Crystal & Case & Functional & Remark & Result \\
\hline
an extra F atom in amorphous Ta50C25N25 & in one cell, at the highest saddle of the easiest endless path, with nearby atoms Ta 2.10, Ta 2.19, Ta 2.24, C 2.36, Ta 2.40, Ta 2.57 Å away, without zero-point energy & RPBE on rescaled r2SCAN geometries & not checked against measurements; for H in metallic glasses such barriers are mostly above the measured ones; a learned potential made the glass & activation energy of permeation (per atom, from F2 gas) -0.68 eV \\
excess oxygen atom in a-Ta$_{39}$Al$_{14}$N$_{47}$ & in one cell, at the highest saddle of the easiest endless path, with nearby atoms Al 1.90, Al 1.94, Ta 1.99 Å away, without zero-point energy & r2SCAN & not checked against measurements; an unconverged hop may be higher; for H in metallic glasses such barriers are mostly above the measured ones; a learned potential made the glass & activation energy of permeation (per atom, from triplet O2 gas) -2.24 eV \\